Computed values

We ran harmonic transition-state theory on RPBE//rev-vdW-DF2 on BH$_{3}$* → BH$_{2}$* + H* on Rh(111) precovered with 4.0 Cl/nm² (periodic surface cell of 1.01 square nanometres) (remark: any barrier to entering the layer is left out) and found that its log10 of the reaction probability per collision from the gas (300 °C, if the layer doesn't block it) is 0.0.

When the reaction HCOOH* → CHOH* + O* on Mo(110) precovered with 2.3 (Cp) per nm² (1.75 nm² cell) is calculated with harmonic transition-state theory on r2SCAN+rVV10//rev-vdW-DF2 (remark: the same calculation in rev-vdW-DF2 missed its lab check on clean surfaces' barriers; the barrier may be too high, as the path starts above the reactants' lowest state; any barrier to entering the layer is left out), the log10 of the reaction probability per collision from the gas (300 °C, if the layer doesn't block it) is 0.0.

When Si$_{2}$H$_{6}$* → SiH$_{3}$SiH$_{2}$* + H* on Mo-precovered, Si-terminated tetragonal MoSi$_{2}$(112) (19.4 Mo/nm²) (periodic surface cell of 1.24 square nanometres) is calculated with harmonic transition-state theory on rev-vdW-DF2 (remark: this method missed its lab check on clean surfaces' barriers; the surface itself rearranges; the layer rearranges into a lower form than its reference; only an estimate, as no saddle converged), the log10 of the reaction probability per collision from the gas (300 °C) is 0.0.

When the reaction Ru(tmm)(CO)3* → Ru(CH2C(CH)CH2)(CO)3* + H* on Ru(0001) precovered with 7.5 H per nm² (1.59 nm² cell, tmm: trimethylenemethane) is calculated with harmonic transition-state theory on rev-vdW-DF2 (remark: this method missed its lab check on clean surfaces' barriers; may be too fast, as any rise to the separated fragments isn't counted), the log10 of the reaction probability per collision from the gas (300 °C, if the layer doesn't block it) is 0.0.